Computed values

## gas-phase reaction SnMe3(NHiPr) → SnMe3 + NHiPr
ωB97M-V//PBE0-D3(BJ) results
remark: not checked against measurements
ΔH_diss(298 K) of the bond: 297.5 kJ/mol
ΔG (298 K, 1 bar): 242 kJ/mol
ΔG (500 K, 1 bar): 202 kJ/mol
ΔG (700 K, 1 bar): 162 kJ/mol

## H-covered InP(110) at a coverage of 16.3 H atoms/nm², starting from the clean surface, reaction 1/2 H2(g) → H(surface), 1.47 nm² supercell
(RPA+rSE)@PBEsol//r2SCAN+rVV10 results
remark: r2SCAN+rVV10 missed its lab check on metals; a rebuilt layer, which a real surface needn't reach
mean reaction energy between zero coverage and this coverage: 0.06 eV

## wurtzite ZnO, Cu-on-Zn substitution
HSE06 results
nearest-neighbour distance d_NN of Cu (neighbour: O), charge +1: 1.88 Å
off-center displacement of Cu (charge state +1): 0.07 Å
nearest-neighbour distance d_NN of Cu (neighbour: O), charge 0: 1.90 Å
off-center displacement of Cu (charge state 0): 0.04 Å

## vacant O site near the junction of SiO2 with the (001) surface of Si, 0.0 Å into the Si from interface 1, total charge 0, reaction: Si-Si + H2 → Si-H + H-Si
HSE06 results
remark: one path at one site in one model; the reactants have a lower arrangement; the products have a lower arrangement; not checked against measurements
energy change of the reaction (products minus reactants): -0.14 eV

## clean GaN(0001)-2×2 with Ga adatoms, strained by +3.0% in its plane, neutral Al atom on Ga's site, 1.11 nm² cell
r2SCAN+rVV10 results
Bader charge of the Al atom (in an adatom's place): 1.15 e
Bader charge of the Al atom (in the top atomic layer (a site that bears an adatom)): 2.28 e
Bader charge of the Al atom (in the top atomic layer (a threefold site)): 2.44 e
Bader charge of the Al atom (in the third atomic layer): 2.50 e
Bader charge of the Al atom (in the fifth atomic layer): 2.49 e

## single Ir impurity atom in fluorosilicate glass (FSG) (SiOF) with 7% F, charge q = +3, E_F − E_VBM = E_g/2, mean of the per-cell minimum-energy sites
DD-PBE0 on r2SCAN geometries results
remark: not checked against measurements; the glass is a bond-switching model
E_sol (ref. free Ir atom): 4.23 eV

## substrate-free ZrO2 film with a thickness of 5 cation layers, cut parallel to the (111) plane of the polar Pca21 crystal, polar c axis, Cl⁻ adsorption on the positive face and H⁺ adsorption on the negative face, 1 of each per 46 Å² surface cell
LDA on r2SCAN+rVV10 geometries results
remark: not checked against measurements
surface energy γ (mean of both faces, relative to the crystal and free HCl at 0 K): 1.0 J m⁻²
E_form from bulk monoclinic P21/c and free molecular HCl at 0 K: 337.0 meV per cation
polymorph energy of the bulk from which the slab was cut, measured from the monoclinic (P21/c) bulk: 40.1 meV per cation
reaction energy ΔE per +/− charge pair deposited on the surfaces of the adsorbate-free slab, with HCl as reactant (negative if downhill): -2.824 eV

## bare monoclinic HfO2(-111), C atom (in C3H9Si; bonded to 3 H and Si; one of 3 alike) of reacted SiMe3(NHSiMe3) (split into C3H9Si (on O) and C3H10NSi (on Hf)), coverage 0.76 per nm²
HSE06 ΔSCF on r2SCAN+rVV10 geometries results
remark: its lab check passed, but had no case like this; other products may be lower
binding energy E_b of the carbon 1s level with respect to the vacuum level of the surface without adsorbates (calibrated to one measured line): 289.56 eV

## H-atom loss on electron ionization of gaseous MnH(CO) (products: Mn(CO)⁺ + H + 2 e⁻)
CCSD(T)//ωB97X-D3(BJ) results
remark: not checked against measurements; spin-contaminated
0 K thermochemical threshold energy: 8.97 eV

## isolated neutral Zn–Bi diatomic system, lowest potential curve found, separated-atom asymptote set to zero
scalar-relativistic r2SCAN results
remark: not checked against measurements; lacks spin-orbit coupling, which matters here
interaction energy at a separation of 1.1 Å: 131.7 eV
interaction energy at a separation of 1.2 Å: 83.64 eV
interaction energy at a separation of 1.3 Å: 53.61 eV
interaction energy at a separation of 1.4 Å: 34.66 eV
interaction energy at a separation of 1.5 Å: 22.50 eV
interaction energy at a separation of 1.6 Å: 14.59 eV

## N_O in amorphous In-Ga oxide (In:Ga = 3:1), original O-site coordination: 1 Ga + 3 In at 1.93, 2.14, 2.16 and 2.27 Å, respectively
r2SCAN results
remark: a learned potential made the glass; not checked against measurements, and a related check on crystals missed; one site in one model
transition level (+1/-1) above E_v: 0.85 eV

## gas-phase ion-pair formation e⁻ + NiMe2 → NiMe⁺ + CH3⁻ + e⁻
r2SCAN-D4//ωB97X-D3(BJ) results
remark: not checked against measurements; a ground state's spin is unsure
0 K thermochemical threshold energy: 10.04 eV

## the reaction CH2CCHC* → CHCCHC* + H* on Rh(111)
r2SCAN+rVV10//rev-vdW-DF2 results
remark: not checked against measurements; the slab's lower magnetic state isn't used
ΔE of reaction with adsorbates at infinite separation: -0.07 eV

## a-Si3N4 slab terminated by NH2 (4.3 nm⁻²) and NH (4.3 nm⁻²), HfCl4 adsorbed on a full inhibitor layer of benzotriazole (bound by benzotriazole + NH2* → C6H4N3* + NH3; 3.4 per nm²), less one molecule per cell,, surface cell area 1.16 nm², p = 10 Pa
transition-state theory on ωB97M-V//r2SCAN+rVV10 results
remark: not checked against measurements; one patch of a glass that a learned potential made; the slab has a lower form; with estimated vibrations
log₁₀ of the equilibrium fractional surface coverage of the undissociated molecule at 250 °C, reactions excluded: -0.1

## gas-phase dissociation SiH2Et → SiH2 + C2H5
r2SCAN-D4//ωB97X-D3(BJ) results
remark: not checked against measurements
0 K bond dissociation energy: 2.71 eV

## rearranged form of amorphous SiO2 with F, recoil ejection of O from the surface, O atom 0.80 Å below the topmost atom, with 2 O-Si bonds to the surface, recoil along the outward surface normal, 1.45 nm² cell, 0 K
PBEsol on r2SCAN geometries results
remark: not checked against measurements; a learned potential made the glass
energy required to fully detach neutral O without re-optimisation of any atomic positions: 9.62 eV